Calculated properties

## CaZn7O8 (P3m1), holes
HSE06 + spin-orbit coupling results
S (900 K, doping 1e+18 cm⁻³): 818 μV K⁻¹
S (900 K, doping 1e+19 cm⁻³): 620 μV K⁻¹
S (900 K, doping 1e+20 cm⁻³): 422 μV K⁻¹
S (900 K, doping 1e+21 cm⁻³): 226 μV K⁻¹

## K2Cu2ThS4 (C2/m), holes
r2SCAN + spin-orbit coupling results
remark: The undoped crystal's own electrons and holes change the coefficient by 10 μV/K or more up to 10¹⁸ per cm³ at 900 K, and the second set's often at heavier doping and lower temperature too. Those values hang on the gap, and on giving electrons and holes the same relaxation time. r2SCAN usually makes a gap too narrow. HSE06 gives these bands a gap of 1.95 eV
S (900 K, doping 1e+18 cm⁻³): 681 μV K⁻¹
S (900 K, doping 1e+19 cm⁻³): 510 μV K⁻¹
S (900 K, doping 1e+20 cm⁻³): 312 μV K⁻¹
S (900 K, doping 1e+21 cm⁻³): 111 μV K⁻¹

## BaZnB2O5 (C2), holes
r2SCAN + spin-orbit coupling results
S (900 K, doping 1e+18 cm⁻³): 821 μV K⁻¹
S (900 K, doping 1e+19 cm⁻³): 622 μV K⁻¹
S (900 K, doping 1e+20 cm⁻³): 424 μV K⁻¹
S (900 K, doping 1e+21 cm⁻³): 223 μV K⁻¹

## AuAsO4 (C2/c), electron carriers
HSE06 + spin-orbit coupling results
S (900 K, doping 1e+18 cm⁻³): -830 μV K⁻¹
S (900 K, doping 1e+19 cm⁻³): -631 μV K⁻¹
S (900 K, doping 1e+20 cm⁻³): -433 μV K⁻¹
S (900 K, doping 1e+21 cm⁻³): -235 μV K⁻¹

## KC3O5N4H (P-1), electrons
r2SCAN + spin-orbit coupling results
remark: The electrons are so heavy that they may hop rather than move in bands, which the calculation assumes
S (900 K, doping 1e+18 cm⁻³): -793 μV K⁻¹
S (900 K, doping 1e+19 cm⁻³): -595 μV K⁻¹
S (900 K, doping 1e+20 cm⁻³): -396 μV K⁻¹
S (900 K, doping 1e+21 cm⁻³): -191 μV K⁻¹

## KH4C2PO6 (P2_1), holes
HSE06 + spin-orbit coupling results
remark: The holes are so heavy that they may hop rather than move in bands, which the calculation assumes
S (900 K, doping 1e+18 cm⁻³): 824 μV K⁻¹
S (900 K, doping 1e+19 cm⁻³): 626 μV K⁻¹
S (900 K, doping 1e+20 cm⁻³): 427 μV K⁻¹
S (900 K, doping 1e+21 cm⁻³): 226 μV K⁻¹

## BaLa2ZnS5 (I4/mcm), electrons
r2SCAN + spin-orbit coupling results
S (900 K, doping 1e+18 cm⁻³): -584 μV K⁻¹
S (900 K, doping 1e+19 cm⁻³): -387 μV K⁻¹
S (900 K, doping 1e+20 cm⁻³): -201 μV K⁻¹
S (900 K, doping 1e+21 cm⁻³): -53 μV K⁻¹

## Li2Si (R-3m), holes
HSE06 + spin-orbit coupling results
S (900 K, doping 1e+18 cm⁻³): -7 μV K⁻¹
S (900 K, doping 1e+19 cm⁻³): -7 μV K⁻¹
S (900 K, doping 1e+20 cm⁻³): -7 μV K⁻¹
S (900 K, doping 1e+21 cm⁻³): -9 μV K⁻¹

## BiTiNbO6 (P1), holes
r2SCAN + spin-orbit coupling results
S (900 K, doping 1e+18 cm⁻³): 769 μV K⁻¹
S (900 K, doping 1e+19 cm⁻³): 571 μV K⁻¹
S (900 K, doping 1e+20 cm⁻³): 372 μV K⁻¹
S (900 K, doping 1e+21 cm⁻³): 173 μV K⁻¹

## Li6WN4 (P4_2/nmc), holes
r2SCAN + spin-orbit coupling results
S (900 K, doping 1e+18 cm⁻³): 792 μV K⁻¹
S (900 K, doping 1e+19 cm⁻³): 594 μV K⁻¹
S (900 K, doping 1e+20 cm⁻³): 397 μV K⁻¹
S (900 K, doping 1e+21 cm⁻³): 211 μV K⁻¹

## CaSc2Te4 (P2/m), electron carriers
HSE06 + spin-orbit coupling results
S (900 K, doping 1e+18 cm⁻³): -116 μV K⁻¹
S (900 K, doping 1e+19 cm⁻³): -398 μV K⁻¹
S (900 K, doping 1e+20 cm⁻³): -246 μV K⁻¹
S (900 K, doping 1e+21 cm⁻³): -99 μV K⁻¹

## CuBeGaSe3 (Cm), electron carriers
r2SCAN + spin-orbit coupling results
S (900 K, doping 1e+18 cm⁻³): -532 μV K⁻¹
S (900 K, doping 1e+19 cm⁻³): -350 μV K⁻¹
S (900 K, doping 1e+20 cm⁻³): -190 μV K⁻¹
S (900 K, doping 1e+21 cm⁻³): -78 μV K⁻¹

## Ti3B4 (Immm), holes
HSE06 + spin-orbit coupling results
S (900 K, doping 1e+18 cm⁻³): -3 μV K⁻¹
S (900 K, doping 1e+19 cm⁻³): -3 μV K⁻¹
S (900 K, doping 1e+20 cm⁻³): -3 μV K⁻¹
S (900 K, doping 1e+21 cm⁻³): -2 μV K⁻¹

## CuMg14AlO16 (Pmmm), electron carriers
HSE06 + spin-orbit coupling results
S (900 K, doping 1e+18 cm⁻³): -506 μV K⁻¹
S (900 K, doping 1e+19 cm⁻³): -311 μV K⁻¹
S (900 K, doping 1e+20 cm⁻³): -135 μV K⁻¹

## BaLaCuTe2Se (Cmcm), holes
HSE06 + spin-orbit coupling results
S (900 K, doping 1e+18 cm⁻³): 638 μV K⁻¹
S (900 K, doping 1e+19 cm⁻³): 443 μV K⁻¹
S (900 K, doping 1e+20 cm⁻³): 251 μV K⁻¹
S (900 K, doping 1e+21 cm⁻³): 92 μV K⁻¹

## As2TeSe2 (R-3m), electron carriers
HSE06 + spin-orbit coupling results
S (900 K, doping 1e+18 cm⁻³): -205 μV K⁻¹
S (900 K, doping 1e+19 cm⁻³): -321 μV K⁻¹
S (900 K, doping 1e+20 cm⁻³): -212 μV K⁻¹
S (900 K, doping 1e+21 cm⁻³): -101 μV K⁻¹

## Cu2GaAlSe2S2 (C2), holes
r2SCAN + spin-orbit coupling results
S (900 K, doping 1e+18 cm⁻³): 773 μV K⁻¹
S (900 K, doping 1e+19 cm⁻³): 578 μV K⁻¹
S (900 K, doping 1e+20 cm⁻³): 382 μV K⁻¹
S (900 K, doping 1e+21 cm⁻³): 200 μV K⁻¹

## AgScP2Se6 (P-31c), electron carriers
HSE06 + spin-orbit coupling results
S (900 K, doping 1e+18 cm⁻³): -762 μV K⁻¹
S (900 K, doping 1e+19 cm⁻³): -564 μV K⁻¹
S (900 K, doping 1e+20 cm⁻³): -365 μV K⁻¹
S (900 K, doping 1e+21 cm⁻³): -163 μV K⁻¹

## Ca4Mg[B4O6(OH)6](CO3)2 (C2/m), holes
r2SCAN + spin-orbit coupling results
remark: The holes are so heavy that they may hop rather than move in bands, which the calculation assumes
S (900 K, doping 1e+18 cm⁻³): 796 μV K⁻¹
S (900 K, doping 1e+19 cm⁻³): 597 μV K⁻¹
S (900 K, doping 1e+20 cm⁻³): 399 μV K⁻¹
S (900 K, doping 1e+21 cm⁻³): 203 μV K⁻¹

## Tl4V2O7 (P-3m1), electrons
HSE06 + spin-orbit coupling results
S (900 K, doping 1e+18 cm⁻³): -675 μV K⁻¹
S (900 K, doping 1e+19 cm⁻³): -477 μV K⁻¹
S (900 K, doping 1e+20 cm⁻³): -282 μV K⁻¹
S (900 K, doping 1e+21 cm⁻³): -118 μV K⁻¹

## IrSbAs (P2_1/c), holes
HSE06 + spin-orbit coupling results
S (900 K, doping 1e+18 cm⁻³): 685 μV K⁻¹
S (900 K, doping 1e+19 cm⁻³): 498 μV K⁻¹
S (900 K, doping 1e+20 cm⁻³): 304 μV K⁻¹
S (900 K, doping 1e+21 cm⁻³): 134 μV K⁻¹

## NaBaScSi2O7 (P21/m), holes
r2SCAN + spin-orbit coupling results
S (900 K, doping 1e+18 cm⁻³): 811 μV K⁻¹
S (900 K, doping 1e+19 cm⁻³): 612 μV K⁻¹
S (900 K, doping 1e+20 cm⁻³): 414 μV K⁻¹
S (900 K, doping 1e+21 cm⁻³): 219 μV K⁻¹

## NaAl(CO3)(OH)2 (Imma), holes
r2SCAN + spin-orbit coupling results
remark: The holes are so heavy that they may hop rather than move in bands, which the calculation assumes
S (900 K, doping 1e+18 cm⁻³): 831 μV K⁻¹
S (900 K, doping 1e+19 cm⁻³): 633 μV K⁻¹
S (900 K, doping 1e+20 cm⁻³): 434 μV K⁻¹
S (900 K, doping 1e+21 cm⁻³): 234 μV K⁻¹

## ZrGe2F8 (C2/m), holes
r2SCAN + spin-orbit coupling results
S (900 K, doping 1e+18 cm⁻³): 806 μV K⁻¹
S (900 K, doping 1e+19 cm⁻³): 608 μV K⁻¹
S (900 K, doping 1e+20 cm⁻³): 409 μV K⁻¹
S (900 K, doping 1e+21 cm⁻³): 210 μV K⁻¹

## K2ReH9 (P-62m), holes
r2SCAN + spin-orbit coupling results
remark: The holes are so heavy that they may hop rather than move in bands, which the calculation assumes
S (900 K, doping 1e+18 cm⁻³): 808 μV K⁻¹
S (900 K, doping 1e+19 cm⁻³): 610 μV K⁻¹
S (900 K, doping 1e+20 cm⁻³): 412 μV K⁻¹
S (900 K, doping 1e+21 cm⁻³): 213 μV K⁻¹

## BaSe2F10 (C2/c), electron carriers
r2SCAN + spin-orbit coupling results
S (900 K, doping 1e+18 cm⁻³): -780 μV K⁻¹
S (900 K, doping 1e+19 cm⁻³): -581 μV K⁻¹
S (900 K, doping 1e+20 cm⁻³): -383 μV K⁻¹
S (900 K, doping 1e+21 cm⁻³): -184 μV K⁻¹

## LaOBr (P4/nmm), holes
r2SCAN + spin-orbit coupling results
S (900 K, doping 1e+18 cm⁻³): 779 μV K⁻¹
S (900 K, doping 1e+19 cm⁻³): 581 μV K⁻¹
S (900 K, doping 1e+20 cm⁻³): 384 μV K⁻¹
S (900 K, doping 1e+21 cm⁻³): 197 μV K⁻¹

## CaBiGaB2O7 (Cmm2), holes
HSE06 + spin-orbit coupling results
S (900 K, doping 1e+18 cm⁻³): 796 μV K⁻¹
S (900 K, doping 1e+19 cm⁻³): 598 μV K⁻¹
S (900 K, doping 1e+20 cm⁻³): 400 μV K⁻¹
S (900 K, doping 1e+21 cm⁻³): 206 μV K⁻¹

## BaSrTi2O6 (P4/mmm), holes
r2SCAN + spin-orbit coupling results
S (900 K, doping 1e+18 cm⁻³): 851 μV K⁻¹
S (900 K, doping 1e+19 cm⁻³): 653 μV K⁻¹
S (900 K, doping 1e+20 cm⁻³): 455 μV K⁻¹
S (900 K, doping 1e+21 cm⁻³): 258 μV K⁻¹

## Li4UO5 (I4/m), electrons
r2SCAN + spin-orbit coupling results
remark: The electrons are so heavy that they may hop rather than move in bands, which the calculation assumes
S (900 K, doping 1e+18 cm⁻³): -855 μV K⁻¹
S (900 K, doping 1e+19 cm⁻³): -662 μV K⁻¹
S (900 K, doping 1e+20 cm⁻³): -464 μV K⁻¹
S (900 K, doping 1e+21 cm⁻³): -262 μV K⁻¹

## SrTi4(PO4)6 (R-3), electron carriers
HSE06 + spin-orbit coupling results
remark: The electrons are so heavy that they may hop rather than move in bands, which the calculation assumes
S (900 K, doping 1e+18 cm⁻³): -884 μV K⁻¹
S (900 K, doping 1e+19 cm⁻³): -686 μV K⁻¹
S (900 K, doping 1e+20 cm⁻³): -488 μV K⁻¹
S (900 K, doping 1e+21 cm⁻³): -289 μV K⁻¹

## TlBr (Cmcm), holes
r2SCAN + spin-orbit coupling results
S (900 K, doping 1e+18 cm⁻³): 651 μV K⁻¹
S (900 K, doping 1e+19 cm⁻³): 454 μV K⁻¹
S (900 K, doping 1e+20 cm⁻³): 267 μV K⁻¹
S (900 K, doping 1e+21 cm⁻³): 132 μV K⁻¹